First-principles data

## C7H6N4Se3 (P-1)
GW (G0W0 from PBEsol) results
calculated band gap: 3.35 eV